First-principles data

formula & symmetry & system & functional & remark & surface formation energy [J m-2] \\
\hline
Al1 Ir1 Li1 Ta1(110) surface & F-43m & 10.8-Å-thick slab & HSE06 hybrid DFT & doubtful: it includes the strain energy of another functional's geometry & 2.63 \\
EuAgSeF & P4/nmm & (100) surface, 10.2 Å film & HSE06 hybrid DFT & doubtful: it includes the strain energy of another functional's geometry & 0.70 \\